Simulation summary

1. InGaZnO4 in a low-density amorphous state at 5.24 g/cm³, In atom (bonded to 5 O; 3.44 Å from the defect) at interstitial H (charge -1; as H on metal; nearest metals Ga at 1.6 Å, Zn at 1.8 Å, Ga at 3.0 Å, Zn at 3.2 Å and Ga at 3.3 Å): r²SCAN (remark: not checked against measurements; a learned potential made the glass; usually not the lowest form at this charge; without the cell's charged background, about 0.2 eV higher per unit of positive charge; with the core hole its sign may differ) In 1s binding energy shift in the initial-state approximation, relative to the In mean in the pristine film -0.32 eV, initial-state indium 1s core-electron binding energy minus that of the same atom without the defect 0.04 eV